Simulation summary

We ran r²SCAN on interstitial Li at the Lomer edge dislocation in Si (Fd-3m) (Burgers vector 1/2⟨110⟩, line along ⟨110⟩, glide plane (001), core structure: 5/7 ring, one defect per 15.4 Å of line) (remark: the crystal between the cell's cores is strongly sheared) and found that its nearest-neighbour distance of Li in the bulk, charge state +1 is 2.44 Å and its Lowdin charge of Li, bulk defect in charge state +1 is 0.75 e.